Simulation summary

| Compound | Case | Functional | Remark | Initial-state Zn 1s binding-energy shift (relative to its element's mean in the defect-free film) [eV] | Initial-state Zn 1s binding-energy shift (relative to the same atom without the defect) [eV] |
|---|---|---|---|---|---|
| melt-quenched amorphous InGaZnO4 (quench rate 270 K/ps) | Zn atom (bonded to 4 O; 3.83 Å from the defect) at an O vacancy holding one H (charge +1; as H on metal; the missing O was bonded to 2 In and 2 Ga; nearest metals Ga at 1.8 Å, In at 2.1 Å, Ga at 2.3 Å, In at 2.5 Å and In at 3.6 Å) | r2SCAN | not checked against measurements; a learned potential made the glass; without the cell's charged background, about 0.2 eV higher per unit of positive charge; with the core hole its sign may differ | 0.25 | 0.09 |